Computed values

Formula	Symmetry	Case	Method	Remark	Computed band gap Eg [eV]	expt.
wurtzite-stannite Cu2ZnGeS4	Pmn21	-	HSEsol	-	1.75	band gap 2.04 eV (orthorhombic)
rhenium silicide Re3Si	No. 225	-	HSE06	-	0.00	-
MgBi2O6	P42/mnm	+1.5% uniaxial strain along [110]	HSE06	-	1.01	unstrained MgBi2O6 (trirutile, P42/mnm): band gap 1.61 eV
Rb2NaBi	P63/mmc	on the lattice of K2NaBi	B3LYP	-	0.97	-
tantalum ruthenium germanide Ta2RuGe2	No. 127	in the unit cell of Hf2RuGe2	BEEF-vdW	-	0.00	-
copper tin zinc oxide CuSnZn2O4	No. 25	-	PBEsol	-	0.00	-
scandium indium tin carbide Sc4InSnC2	No. 187	-	HSE06	-	0.00	-
uranium iridium carbide U2IrC2	No. 139	-	LDA	-	0.00	-
stannite Cu2HgSiTe4	-	under uniaxial strain of +2% in the [100] direction, other dimensions fixed	HSE06	-	0.76	-
Ba3SiSe	Imma	-	r2SCAN	-	0.44	-
Si3CS8	No. 5	-	HSE06	-	3.37	-
InAlSbAs	No. 25	in the unit cell of InGaSbAs	r2SCAN	-	0.74	-
mercury zinc telluride HgZn4Te5	No. 160	under uniaxial strain of -1% in the [0001] direction	SCAN	-	0.57	-
C6H14N4O4Te2	No. 2	-	r2SCAN+SOC	-	1.76	-
C18H12N4	No. 2	ε_biax = +1.5% in the (001) plane	HSE06+D3	-	2.40	-
tin lead arsenide SnPbAs2	No. 160	shear strain of +3.6% between the [11-20] and [1-100] directions	HSE06	-	0.00	-
Ag	Im-3m	+3.6% uniaxial strain along [001], other dimensions held	HSE06	-	0.00	unstrained Ag (Fm-3m): band gap 0 eV (a metal, no gap)
WSn2Se6	P-6m2	on the lattice of WMo2Se6	r2SCAN+rVV10	-	0.00	-
Ge4Sb2S7	No. 166	under uniaxial strain of -3% in the [1-100] direction	HSE06	-	0.39	-
intermetallic RhPdIn2	No. 225	-	HSE06	-	0.00	-
C7H8N4S	P21	-	LDA	-	2.56	-
NaBaTiBiO6	F-43m	+1% biaxial strain in the (001) plane	PBEsol	doubtful: two programs disagree under PBEsol	0.76	-
iridium indium boride Ir3InB	No. 166	-	PBEsol	-	0.00	-
C8H26Al2N4	P-1	at 4.5 GPa	HSE06+D3	-	5.19	-